Simulation summary

compound	symmetry	case	method	remark	result
molybdenite (MoS₂)	P6₃/mmc	boron at an interstitial site	HSE06	a lower state may be missing; this method missed its lab check	transition level below conduction band (+1/-1) 0.82 eV
the reaction Pt(CH3)3Cp(g) + 23/2 O2(g) → Pt(s) + 8 CO2(g) + 7 H2O(g)	-	-	ωB97M-V with measured sublimation enthalpies	this method missed its lab check	reaction enthalpy at 298 K -51.75 eV
diamond-cubic Ge	Fd3̄m	vanadium at an interstitial site, at the measured lattice, charge +1, spin 2, about Td symmetry, nucleus: Ge with 4 Ge at 2.45 Å, 4.71 Å from the atom with the most spin, mean of 12 alike	HSE06	a mean over unlike nuclei or directions; the isotropic part lacks core polarization	isotropic ⁷³Ge hyperfine coupling a -1.41 MHz; axial ⁷³Ge hyperfine coupling b (A∥ = a + 2b) -0.02 MHz
otherwise H-covered Si(110)	-	band of the Si-Si stretch of SiH2 bonded to two Si (mixed with the Si-Si stretch of SiH3 bonded to Si; one mode per cell) at the reacting site before the step Si2H5* → SiH* + SiH4(g) (at two bonded surface atoms (Si-Si2H5 and Si-H)), 1.3 nm² cell	r2SCAN+rVV10	not checked against measurements; less sure, as it couples to atoms that were held	infrared intensity (per cell, field normal to the surface) 0.1 km/mol